DFT results

Within LAK, TaNbAs2 (space group Pc) is found to have a ΔE_f of -0.61 eV atom⁻¹.
Within MS-B86bl, CdCu8 (space group I4/mmm, tetragonal) is found to have a DOS within ~0.2 eV of E_F of 0.300 states/eV per atom.